## MoF3Cl → MoF2Cl + F (gas phase)
r²SCAN-D4//ωB97X-D3(BJ) results
remark: not checked against measurements
bond cleavage energy at 0 K: 4.79 eV

## SeOF → SeF + O (gas phase)
PBE0-D3(BJ)//ωB97X-D3(BJ) results
remark: not checked against measurements
bond cleavage energy at 0 K: 4.35 eV

## the gas-phase dissociation ZnMeCl → ZnMe + Cl
ωB97M-V//ωB97X-D3(BJ) results
remark: not checked against measurements
bond cleavage energy at 0 K: 4.70 eV

## IrOF → IrF + O (gas phase)
PBE0-D3(BJ)//ωB97X-D3(BJ) results
remark: not checked against measurements; includes a large, rough spin-orbit shift
bond cleavage energy at 0 K: 5.63 eV

## the gas-phase dissociation [ZnBr2]2 → ZnBr2 + ZnBr2
B2GP-PLYP-D3(BJ)//ωB97X-D3(BJ) results
remark: not checked against measurements
bond cleavage energy at 0 K: 0.94 eV

## RhHF2 → RhF2 + H (gas phase)
PBE0-D3(BJ)//ωB97X-D3(BJ) results
remark: not checked against measurements
bond cleavage energy at 0 K: 2.02 eV

## gas-phase dissociation Sb(vinyl) → Sb + C2H3
r²SCAN-D4//ωB97X-D3(BJ) results
remark: not checked against measurements
bond cleavage energy at 0 K: 2.41 eV

## OsO3F → OsO2F + O (gas phase)
ωB97M-V//ωB97X-D3(BJ) results
remark: not checked against measurements
bond cleavage energy at 0 K: 3.54 eV

## gas-phase dissociation InMe(SiMe3) → InMe + SiMe3
CCSD(T)//ωB97X-D3(BJ) results
remark: not checked against measurements
bond cleavage energy at 0 K: 1.04 eV

## gas-phase dissociation HfCl(OMe) → Hf(OMe) + Cl
CCSD(T)//ωB97X-D3(BJ) results
remark: not checked against measurements; the spin-orbit correction may lower a closed shell slightly too much
bond cleavage energy at 0 K: 5.23 eV

## reaction InCl2(NiPr2)(g) → InCl2(g) + NiPr2(g)
PBE0-D3(BJ)//ωB97X-D3(BJ) results
remark: not checked against measurements
bond cleavage energy at 0 K: 2.27 eV

## gas-phase dissociation In(CH2SiMe3)Cl2 → In(CH2SiMe3)Cl + Cl
ωB97M-V//ωB97X-D3(BJ) results
remark: not checked against measurements
bond cleavage energy at 0 K: 3.96 eV